Calculated properties

Task: estimate the r2SCAN result for Ga(Au) in orthorhombic YAuAl (Pnma) (1 in every 8 substituted).
Answer: substitution energy 0.7 eV

Task: estimate the WC result for cubic KRbCd₂F₆ (Fm3̄m) (remark: doubtful).
Answer: hole mass (harmonic mean over directions) 0.972 m_e

Q: What does r2SCAN give for Hᵢ[0] in monoclinic Ge₇SSe₅Te (Cm) (42-atom supercell, referenced to the pure elements) (remark: doubtful: it includes the strain energy of another functional's geometry)?
A: The defect formation energy is 1.3 eV.

Q: What does r2SCAN give for CoCu2Al4 (R-3m)?
A: The energy of formation is -0.1 eV/atom.